Simulation summary

r2SCAN+U predicts that the (10-1) surface of Ca2MnTaO6 (space group P21/m) has an adsorption energy of H2O on a metal or metalloid ion of -0.94 eV.